1. MgPdAu4 in C2/m: r²SCAN elastic constant (C44) 37.0 GPa, elastic constant (C55) 29.1 GPa, elastic constant (C66) 36.3 GPa, elastic constant (C15) 13.2 GPa, elastic constant (C25) -13.4 GPa, elastic constant (C35) 1.0 GPa
2. Na2Li2CoTeO6 in C2: r2SCAN+U calculated least direct gap 2.68 eV, calculated band gap with spin-orbit coupling 2.65 eV
3. Ca2CuZn5 in Cmcm: r²SCAN interband ε2 (0.5 eV) 108, interband ε2 (0.75 eV) 80, interband ε2 (1 eV) 54, interband ε2 (1.25 eV) 34, interband ε2 (1.5 eV) 24, interband ε2 (2 eV) 12
4. Y8IrGa2 in C2/m: r²SCAN states at Fermi level with spin-orbit coupling 0.66 per eV per atom
5. Cd2Fe3O8 in C2: r2SCAN+U electron mass (at 15° from a) 1.3 m_e, electron mass (at 15° from the normal to the ab plane) 2.2 m_e, electron mass (along b) 9.7 m_e
6. TlAgPb2Cl6 in R3: r2SCAN+rVV10 nearest neighbours (Ag–Cl) 2.70 Å, nearest neighbours (Pb–Cl) 2.84 Å, nearest neighbours (Tl–Cl) 3.08 Å
7. NaPbYF6 in P42nm: r²SCAN electrons per atom (filled shells, F 2p) 5.6, band centre from the valence band top (filled shells, F 2p) -2.44 eV
8. LiV3Cl8 in R-3m: r2SCAN+U+rVV10 site moments (V) 2.27 μB